DFT results

| Crystal | Symmetry | System | Functional | Remark | Result |
|---|---|---|---|---|---|
| WTaS2Se2 | P-6m2, #187 | neutral W on the Ta site, 24-atom cell | PBE+D3(BJ) | - | average nearest-neighbor outward relaxation at the defect site -0.030 angstrom; maximum host-atom displacement 0.052 angstrom |
| InAl2Sb3 | P3m1 | neutral Al vacancy (site 2 of 2), 24-atom cell | LDA | - | average nearest-neighbor outward relaxation at the defect site -0.482 angstrom; maximum host-atom displacement 1.846 angstrom |
| α-germanium(II) selenide | - | neutral Ge vacancy defect, 32-atom cell | r2SCAN+rVV10 | - | average nearest-neighbor outward relaxation at the defect site -0.066 angstrom; maximum host-atom displacement 0.206 angstrom |
| HfSiC2 | P3m1, #156 | neutral Si on the Hf site (site 2 of 3), 36-atom cell | r²SCAN | - | average nearest-neighbor outward relaxation at the defect site -0.199 angstrom; maximum host-atom displacement 0.317 angstrom |
| Y2PdNiBi2 | R3m, #160 | neutral Bi vacancy defect (4-fold site), 24-atom cell | PBEsol | - | average nearest-neighbor outward relaxation at the defect site 0.074 angstrom; maximum host-atom displacement 0.158 angstrom |
| NbVO5 | P1, #1 | neutral O vacancy defect (next to 2 Nb and 1 V), 28-atom cell | PBE | - | average nearest-neighbor outward relaxation at the defect site -0.006 angstrom; maximum host-atom displacement 2.467 angstrom |
| PtNiSi2 | P4mm, #99 | neutral Ni vacancy defect, 32-atom cell | LDA | - | average nearest-neighbor outward relaxation at the defect site -0.023 angstrom; maximum host-atom displacement 0.129 angstrom |
| TiAg | P4/nmm | neutral Ag vacancy, 32-atom cell | LDA | - | average nearest-neighbor outward relaxation at the defect site -0.032 angstrom; maximum host-atom displacement 0.047 angstrom |
| Rb4GaVF12 | P-3m1, #164 | neutral F vacancy defect (1-fold site), 36-atom cell | PBEsol | - | average nearest-neighbor outward relaxation at the defect site 0.162 angstrom; maximum host-atom displacement 0.781 angstrom |
| MoWO6 | P4mm | neutral Mo vacancy, 32-atom cell | PBE | doubtful: the result may have an error that comes from the set-up or the analysis | average nearest-neighbor outward relaxation at the defect site -0.395 angstrom |
| AsPS3 | P21/c, #14 | neutral S vacancy defect (site 3 of 3), 40-atom cell | PBE+D3(BJ) | - | average nearest-neighbor outward relaxation at the defect site -0.326 angstrom; maximum host-atom displacement 0.672 angstrom |
| Zn4SeTe3 | Amm2, #38 | neutral Te on the Se site, 32-atom cell | r²SCAN | - | average nearest-neighbor outward relaxation at the defect site 0.133 angstrom; maximum host-atom displacement 0.152 angstrom |
| beta-H2CdO2 | - | neutral H vacancy defect, 30-atom cell | r2SCAN+D3(BJ) | - | average nearest-neighbor outward relaxation at the defect site -0.022 angstrom; maximum host-atom displacement 0.200 angstrom |
| TaW7N8 | Pm, #6 | neutral W vacancy defect (site 1 of 7), 32-atom cell | r²SCAN | - | average nearest-neighbor outward relaxation at the defect site 0.068 angstrom; maximum host-atom displacement 0.149 angstrom |
| W2MoGeSi5 | Cm, #8 | neutral Si vacancy defect (next to 3 Ge, 1 Mo, 2 Si and 4 W), 27-atom cell | r²SCAN | - | average nearest-neighbor outward relaxation at the defect site -0.012 angstrom; maximum host-atom displacement 0.184 angstrom |
| HfZrTiN3 | P3m1 | neutral Zr-on-Ti antisite, 24-atom cell | PBEsol | - | average nearest-neighbor outward relaxation at the defect site 0.054 angstrom; maximum host-atom displacement 0.060 angstrom |
| GaAl5N3As3 | P3m1 | neutral N vacancy (site 2 of 3), 48-atom cell | r²SCAN | - | average nearest-neighbor outward relaxation at the defect site -0.074 angstrom; maximum host-atom displacement 0.578 angstrom |
| Mg3CdZn2O6 | P1, #1 | neutral O vacancy defect (site 1 of 6), 24-atom cell | PBEsol | - | average nearest-neighbor outward relaxation at the defect site -0.042 angstrom; maximum host-atom displacement 0.228 angstrom |
| BaSr2Ti3O9 | P4/mmm, #123 | neutral O vacancy defect (site 1 of 4), 30-atom cell | PBEsol | - | average nearest-neighbor outward relaxation at the defect site 0.098 angstrom; maximum host-atom displacement 0.266 angstrom |
| BaTaSbO6 | P312, #149 | neutral O vacancy defect, 27-atom cell | PBEsol | - | average nearest-neighbor outward relaxation at the defect site 0.104 angstrom; maximum host-atom displacement 0.537 angstrom |
| ScInN2 | R-3m | neutral Sc vacancy, under -2% of biaxial strain in the (0001) plane ({111} on the underlying cubic axes), 28-atom cell | PBEsol | - | average nearest-neighbor outward relaxation at the defect site 0.161 angstrom; maximum host-atom displacement 0.162 angstrom |
| Hf2NbTi3C6 | C2/m, #12 | neutral Ti vacancy defect (site 2 of 2), 24-atom cell | PBE | - | average nearest-neighbor outward relaxation at the defect site 0.055 angstrom; maximum host-atom displacement 0.067 angstrom |
| Sn4S5Te3 | Cm, #8 | neutral Te on the Sn site (site 1 of 3), 24-atom cell | PBEsol | - | average nearest-neighbor outward relaxation at the defect site 0.049 angstrom; maximum host-atom displacement 0.106 angstrom |
| NbS2 (niobium(IV) sulfide) | P63/mmc, #194 | neutral Nb vacancy defect, 24-atom cell | PBE+D3(BJ) | - | average nearest-neighbor outward relaxation at the defect site 0.010 angstrom; maximum host-atom displacement 0.063 angstrom |